Calculated properties

| crystal | space group | functional | remark | effective mass of electrons [mₑ] |
|---|---|---|---|---|
| monoclinic MgCdZnTeSe2 | C2 | HSE06 | - | 0.14 |
| Na4OBrI | I4mm | PBEsol | - | 0.29 |
| CaPbO3 | C2/m | EV93 | - | 0.35 |
| tetragonal HfTi2Pt4P4 | I-42m | r²SCAN | - | 0.70 |
| monoclinic SrZrSi2O7 | C2 | PBEsol | - | 2.34 |
| tetragonal KGaTe2 | I4/mcm | PBEsol | - | 0.25 |
| monoclinic RbTaSBr4 | C2 | LDA | - | 0.84 |
| tetragonal KLiZnSe2 | I-4m2 | r²SCAN | - | 0.22 |
| tetragonal Au2CuVTe4 | P-42m | PBEsol | doubtful: the gap is so narrow that the bands may be inverted | 1.33 |
| orthorhombic ordered CdPbS1.5Se0.5 | Pmm2 | r²SCAN | doubtful | 0.48 |
| tetragonal TiPtO4 | I4_1md | PBEsol | - | 0.95 |
| triclinic CaZrPbO5 | P-1 | EV93 | - | 0.51 |